DFT results

crystal  space group  method  Voigt–Reuss–Hill shear modulus [GPa]  Young's modulus (Voigt–Reuss–Hill average) [GPa]  VRH Poisson's ratio  longitudinal sound velocity vl (polycrystalline) [km/s]  S-wave velocity of the polycrystalline material [km/s]  θD from elastic constants [K]
TaW3C2N2  #8  PET-MAD-S 1.6 (machine-learned potential)  184.5  458.8  0.243  5.924  3.450  520.3